First-principles data

YSc3AlN5 in Imm2 by HSE06 => calculated largest eigenvalue gap in the neighborhood of the Fermi level 1.266 eV, calculated gap between the highest occupied and lowest unoccupied levels 1.266 eV
BiSbSe3 in R3m, no. 160, 2D sheet, 3-layer by optB86b-vdW (remark: doubtful) => electron affinity (EA) 5.3 eV
SSe3Sn2 in P2_1/m, no. 11, 2D sheet, 3-layer by r2SCAN+D3(BJ) => average nearest-neighbor distance 2.648 Å, thickness d from the bottommost to the topmost atom 15.58 Å, average interlayer distance d 6.197 Å
AsGa2InP2 in Imm2, no. 44 by PBE+D4 => calculated energy band gap 0.4 eV
CsCl-type AgSc by r2SCAN => lattice constant a 3.417 Å [experiment: a = 3.412 Å (CsCl type, 298 K)]
PtNiGe2 in Pmc21 by PBEsol => lattice constant a 3.544 Å, lattice parameter b 5.958 Å, length of lattice vector c 5.528 Å, D_calc 11.36 g/cm^3, average nearest-neighbor distance 2.394 Å, minimum distance between any two atoms 2.376 Å
AlB2GaN4 (11-20) surface in P3m1, no. 156, 5.7 Å thick layer by PBE0@PBE => ionization potential (IP) 6.3 eV
Al2InN3 in P-3m1, (10-10) surface, 13.1 Å film by PBE => workfunction 4.4 eV
Ge3Si (100) surface in P-4m2, no. 115, H-passivated thin film, t = 13.9 Å by HSE03 => ionization potential (IP) 4.7 eV
NbSe4W in Pmmn, no. 59, neutral point defect W_Nb, pure-element reservoirs, 24-atom supercell by LDA (remark: doubtful: it includes the strain energy of another functional's geometry) => ΔEf 1.0 eV
ClIn (001) surface in Cmcm, no. 63, 6.8 Å thick layer by r2SCAN => average nearest-neighbor distance 2.778 Å, height difference between the highest and lowest nuclei in the film 4.207 Å, minimum distance between any two atoms 2.676 Å
InPd2Sr2 in C2/c, no. 15 by PBEsol => electronic DOS in a window of about ±0.4 eV centered on the Fermi energy 0.470 states/eV per atom
Hf2N5Ti2Zr (110) surface in I4/mmm, no. 139, 4.4 Å thick layer by PW91 => workfunction 2.0 eV
Al4As2InP3 in Imm2, no. 44 by LDA (remark: doubtful: it includes the strain energy of another functional's geometry) => formation energy from the elements -0.5 eV per atom
FeLiP (100) surface in P4/nmm, no. 129, 9.1 Å thick layer by r2SCAN (remark: doubtful: it includes the strain energy of another functional's geometry) => specific surface energy 1.8 J/m²
GaO6Y3 in R3, no. 146 by r2SCAN (remark: doubtful: it includes the strain energy of another functional's geometry) => formation energy from the elements -3.4 eV per atom
B2CoV (100) surface in I-4m2, no. 119, 7.4 Å thick layer by r2SCAN => electronic DOS in a window of about ±0.2 eV centered on the Fermi energy 0.619 states/eV per atom
Al3Ga3PSb5 in P3m1, no. 156, neutral point defect Va_Ga (site 2 of 3), 36 atoms per supercell by LDA => average displacement of first-nearest-neighbor atoms away from the defect site -0.391 Å, max. displacement of host atoms 0.412 Å
Fe3Mn2 in C2/m, no. 12 by PBEsol (remark: doubtful: it includes the strain energy of another functional's geometry) => formation energy from the elements 0.0 eV per atom
Cs2PdI6 in I4/mmm, (100) surface, 4.6 Å film by HSE06@PBE => ionization potential (IP) 6.4 eV
C2HfSi in R3m, no. 160, point defect P_C (next to 3 Hf and 1 Si), (0001) biaxial strain ε∥ = +2.25% (ordered-cell indexing), 7.14% P by r2SCAN => total spin moment ms of the cell 1 Bohr magnetons, maximum site-projected spin moment 0.051 Bohr magnetons
N2NaTa (11-20) surface in R-3m, no. 166, 7.8 Å thick layer by HSE06@PBE => ionization potential (IP) 4.4 eV
BiS3Sb in Cm, no. 8, 2D sheet, 1 monolayer by PBE+D3(BJ) => ionization potential (IP) 6.2 eV
Ag3Ba2LaO7 in Pmmm, no. 47, point defect N_O (site 1 of 4), 14.3% N doping by r2SCAN => electronic DOS in a window of about ±0.4 eV centered on the Fermi energy 0.416 states/eV per atom
MnFeO2 in I41/amd, (001) surface, 8.9 Å film by LDA (remark: doubtful: it includes the strain energy of another functional's geometry) => specific surface energy 0.9 J/m²
Ge3SSeTe in P3m1, no. 156 by AM05 (remark: doubtful: it includes the strain energy of another functional's geometry) => formation energy from the elements -0.2 eV per atom
AgCuGeSe3 (010) surface in Cm, no. 8, 4.1 Å thick layer by MACE-MPA-0 (machine-learned potential) => specific surface energy 0.2 J/m²
B20 CoSi in P213, (001) surface, 8.8 Å film by PBEsol => workfunction 4.6 eV [experiment: CoSi (P213): work function 4.87 eV (polycrystal)]
O3PdSr2 in Immm, no. 71, point defect F_O (next to 1 Pd), 1-in-15 replacement by r2SCAN => lattice constant a 3.527 Å, lattice parameter b 4.040 Å, length of lattice vector c 12.88 Å, average distance from the dopant site to its nearest neighbor 2.254 Å, relative change in mean atomic volume 0.930 %
CoCuNi (010) surface in Imm2, no. 44, 7.2 Å thick layer by PBE => electronic DOS in a window of about ±0.2 eV centered on the Fermi energy 1.239 states/eV per atom, spin polarization near the Fermi level -73.63 %, maximum site-projected spin moment 1.925 Bohr magnetons
Al3In2P3Sb2 in Cm, no. 8 by PET-MAD-S 1.6 (machine-learned potential) => formation energy from the elements -0.4 eV per atom
Al2AsSb in P-4m2, neutral Sb-on-As antisite, 32-atom cell, from the pure elements by MACE-MPA-0 (machine-learned potential) => ΔEf 0.6 eV